Simulation summary

formula & space group & functional & bulk modulus [GPa] \\
\hline
calcium palladium phosphide CaPd$_{2}$P$_{2}$ & I4/mmm, No. 139 & r²SCAN+rVV10 & 127 \\
TbNi2Ge2 (terbium nickel germanide) & I4/mmm & r²SCAN & 131 \\
Zr$_{2}$BN & I4$_{1}$/amd, No. 141 & r²SCAN & 209 \\
strontium rhodium silicide SrRhSi & P4/nmm, No. 129 & r²SCAN & 41 \\
Ruddlesden-Popper Sr3Fe2O6 & I4/mmm & r²SCAN+U & 122 \\
titanium vanadium gallium nitride Ti$_{3}$VGa$_{2}$N$_{2}$ & P3m1, No. 156 & r²SCAN & 170 \\
Fe$_{2}$Ge$_{3}$O$_{8}$ & P4$_{3}$2$_{1}$2, No. 96 & r²SCAN+U & 156 \\
intermetallic Ni$_{3}$Cu$_{2}$Al & P$\bar{3}$m1, No. 164 & r²SCAN & 188 \\